Cu3Au-type TaIr3 by DFT-r2SCAN → enthalpy of formation -0.75 eV atom⁻¹
copper gallium bismuth iodide CuGaBiI in P63mc, hexagonal by PET-OMAD-S (machine-learned potential) → enthalpy of formation 0.21 eV atom⁻¹